## InGaZnO4 with an amorphous structure, O atom (bonded to 2 Ga and 1 Zn; to 3 Ga without the defect; 1.62 Å from the defect) at an O vacancy (charge 0; the missing O was bonded to 2 Ga and 1 Zn; nearest metals Ga at 1.1 Å, Zn at 2.1 Å, Ga at 2.8 Å, Ga at 3.0 Å and Ga at 3.2 Å)
HSE06 on r2SCAN geometries results
remark: such values missed their lab check; a learned potential made the glass
¹⁷O quadrupolar coupling constant C_Q: 4.39 MHz